Task: estimate the r2SCAN+rVV10 result for a lone copper adatom at an A step on Cu(111) whose edge has titanium in every second site (remark: the added element's arrangement is assumed).
Answer: adsorption energy difference between the foot of the step and the terrace (step minus terrace, negative if the step is favored) -0.722 eV